First-principles data

At the HSE06 hybrid DFT level, Ta3AsP2 (P-6m2) (remark: doubtful: it includes the strain energy of another functional's geometry) shows an E_form of -0.98 eV atom⁻¹. At the MS-PBEl level, AlZnAu₂La (No. 119) (remark: doubtful: it includes the strain energy of another functional's geometry) shows an E_form of -0.74 eV atom⁻¹. According to DFT (PBEsol), NiCoRu₆Mo₄ (No. 8) has an E_form of 0.10 eV atom⁻¹. According to PET-OMat-S (machine-learned potential), Ba₂SbSnP (No. 11) (remark: doubtful: it relaxed to a cell whose proportions differ from the given one's by over 8%) has an E_form of -0.81 eV atom⁻¹. At the rVV10 level, ordered HfTe₀.₅S₁.₅ (No. 164) shows an E_form of -1.44 eV atom⁻¹. At the r2SCAN meta-GGA level, ordered EuZn₂Si₀.₅Ge₁.₅ (No. 38) (remark: doubtful: it includes the strain energy of another functional's geometry) shows an E_form of -0.44 eV atom⁻¹. According to mBEEF, Y2CuGa (P4/mmm) (remark: doubtful: it includes the strain energy of another functional's geometry) has an E_form of -0.48 eV atom⁻¹. According to SevenNet-l3i5+D3(BJ) (machine-learned potential), LiNaRbAsCl₆ (No. 146) has an E_form of -1.52 eV atom⁻¹. According to DFT-LDA, ordered H₂Al₀.₅In₀.₅Cl₅ (No. 1) (remark: doubtful: it includes the strain energy of another functional's geometry) has an E_form of -1.12 eV atom⁻¹. At the r2SCAN meta-GGA level, Ga₄Au₂Sc₃ (No. 12) shows an E_form of -0.76 eV atom⁻¹. At the r²SCAN+SOC level, GaMg₃Ca₂ (No. 166) (remark: doubtful: it includes the strain energy of another functional's geometry) shows an E_form of -0.22 eV atom⁻¹. According to DFT-LDA, SnSrBaO₄ (No. 36) (remark: doubtful: it includes the strain energy of another functional's geometry) has an E_form of -2.87 eV atom⁻¹. According to r2SCAN meta-GGA, ordered Sn₀.₅Si₀.₅ (No. 8) has an E_form of 0.15 eV atom⁻¹. At the MS1 level, a nanosheet of CrInS₃ (No. 36) (1 monolayer) (remark: doubtful: it includes the strain energy of another functional's geometry) shows an E_form of -0.70 eV atom⁻¹. According to r²SCAN-L, Y₄BSe₃ (No. 65) has an E_form of -1.62 eV atom⁻¹. At the MACE-MPA-0 (machine-learned potential) level, B3AlNAs3 (Amm2) shows an E_form of -0.18 eV atom⁻¹.